compound	symmetry	system	method	result
tetragonal InLiO2	-	(001) biaxial strain, ε = +1.2%	RPBE	electron effective mass 0.28 m0
B20 MnSi	P213	+1.6% uniaxial strain along [111], other dimensions held	MACE-MPA-0 (machine-learned potential)	strain energy per atom 2.991 meV atom⁻¹; uniaxial stress (tension positive) 5.031 GPa